When the point defect S(P) (site 1 of 3) in ordered InP₀.₃₇₅Sb₀.₆₂₅ (No. 99) (1 out of 6) is calculated with r2SCAN, the unit-cell parameter a is 5.807 Å, the length of lattice vector c is 12.70 Å, the average distance from the impurity site to its closest neighbour is 2.095 Å and the relative change in volume per atom is 0.698 %.
When the (110) ZnRhHf₂ surface (No. 123) (11.6-Å-thick slab) is calculated with r2SCAN, the electron work function is 4.20 eV.
When the point defect Cᵢ⁰ in CrNb₄ZrC₆ (No. 10) (24-atom simulation cell, with respect to the elemental phases) is calculated with HSE06 (remark: not the ground state; doubtful: it includes the strain energy of another functional's geometry), the formation energy E_f is 3.55 eV.
When the point defect V(La)⁰ in Ga₂InPtLa (No. 129) (30-site supercell) is calculated with HSEsol, the mean density of states in a window of roughly ±0.4 eV centred on E_F is 0.402 states/eV per atom.
We ran PBEsol on the (110) RuB surface (No. 109) (7.0-Å-thick slab) and found that its electron work function is 4.38 eV.
When the point defect Si(B) in Be₂H₄BNO₃F₂ (No. 146) (1 out of 4) is calculated with r2SCAN+D3(BJ), the substitution energy E_sub is 2.11 eV.
When Nb₂CN (No. 156) is calculated with HSE06, the calculated bandgap is 0.00 eV.
We ran HSE06 on the point defect Cl(O) (site 2 of 2) in LaSi₂TaO₈ (No. 82) (1 out of 32) and found that its calculated max. energy gap near E_F is 3.121 eV, its calculated E_gap (HOMO-LUMO) is 1.524 eV, its net spin magnetic moment per cell is 1 μ_B and its maximum atom-resolved spin moment is 0.395 μ_B.